First-principles data

| compound | case | theory | remark | intramolecular Cu–P bond length of the adsorbed species [angstrom] | intramolecular C–P bond length of the adsorbed species [angstrom] |
|---|---|---|---|---|---|
| Cu(P(CH3)3)(acac) adsorbed on Al-terminated θ-CuAl2(001) precovered with 16.4 H per nm² | 1.83 nm² cell, acac: acetylacetonate | rev-vdW-DF2 | the surface itself rearranges; a bond is so stretched that an adsorbate may be little more than its pieces; the layer rearranges into a higher form than its reference, and a lower one may exist; an adsorbed state may be short-lived; it may split as it lands; may include a further rebuilding of the surface | 2.25 | 1.83 |